DFT results

When C₃H₅AgOS₂ (space group P2₁/c) is calculated with r2SCAN+rVV10, the layer thickness between outermost nuclei is 12.33 Å, the layer spacing in the crystal is 11.88 Å and the shortest contact between layers is 2.10 Å.

When C₆H₁₄Ge₃N₂O₆ (space group P2₁2₁2) is calculated with r2SCAN+rVV10, the layer thickness between outermost nuclei is 15.66 Å, the layer spacing in the crystal is 14.63 Å and the shortest contact between layers is 2.28 Å.

When PdCo₃Te₈ (space group C2/m) is calculated with r2SCAN+rVV10, the layer thickness between outermost nuclei is 2.96 Å, the layer strain when freed is -4.7 %, the layer spacing in the crystal is 5.45 Å and the shortest contact between layers is 3.40 Å.

When MoFeTe₂ (space group P3m1) is calculated with r2SCAN+rVV10, the layer thickness between outermost nuclei is 3.68 Å, the layer spacing in the crystal is 6.93 Å and the shortest contact between layers is 3.93 Å.

We ran r2SCAN+rVV10 on UOIBr (space group Pc) and found that its layer thickness between outermost nuclei is 4.39 Å, its layer strain when freed is 0.0 %, its layer spacing in the crystal is 7.66 Å and its shortest contact between layers is 3.96 Å.

We ran r2SCAN+rVV10 on LaAsO₃ (space group R3̄m) and found that its layer thickness between outermost nuclei is 4.76 Å, its layer strain when freed is 0.3 %, its layer spacing in the crystal is 5.38 Å and its shortest contact between layers is 3.32 Å.

When InRbGe₂Br₈ (space group P1̄) is calculated with r2SCAN+rVV10, the layer thickness between outermost nuclei is 5.88 Å, the layer spacing in the crystal is 6.69 Å and the shortest contact between layers is 3.46 Å.

We ran r2SCAN+rVV10 on Ag4Te2SeS5 (space group Amm2) and found that its layer thickness between outermost nuclei is 5.44 Å, its layer spacing in the crystal is 8.57 Å and its shortest contact between layers is 3.81 Å.

We ran r2SCAN+rVV10 on VNbCTe₂ (space group P3m1) and found that its layer thickness between outermost nuclei is 6.08 Å, its layer strain when freed is 0.0 %, its layer spacing in the crystal is 9.67 Å and its shortest contact between layers is 4.08 Å.

We ran r2SCAN+rVV10 on molybdenum dibromide dioxide (space group Cc) and found that its layer thickness between outermost nuclei is 4.81 Å, its layer spacing in the crystal is 7.48 Å and its shortest contact between layers is 3.75 Å.

We ran r2SCAN+rVV10 on C12H14AgN3O3S (space group Pc) and found that its layer thickness between outermost nuclei is 8.41 Å, its layer spacing in the crystal is 7.37 Å and its shortest contact between layers is 1.94 Å.

When boron monosulfide (space group R3m) is calculated with r2SCAN+rVV10, the layer thickness between outermost nuclei is 3.42 Å, the layer strain when freed is 0.0 %, the layer spacing in the crystal is 6.90 Å and the shortest contact between layers is 3.90 Å.